First-principles data

formula & case & functional & remark & net growth per cycle of rhodium at a deposition temperature of 200 °C [atoms/nm²] & net growth per cycle of rhodium at a deposition temperature of 300 °C [atoms/nm²] & net growth per cycle of rhodium at a deposition temperature of 400 °C [atoms/nm²] \\
\hline
Rh(acac)3/O$_{3}$ thermal ALD process for Rh on Rh(111) & doses: 10 Pa for 2 s then 100 Pa for 10 s, with 5 s purges, acac: acetylacetonate & a mean-field microkinetic model on rev-vdW-DF2 (worse than guessing on published processes) & this model missed its lab check; the model has no sink for the precursor's carbon, so any that stays limits growth; self-limited growth & 1.0 & 0.91 & 0.85 \\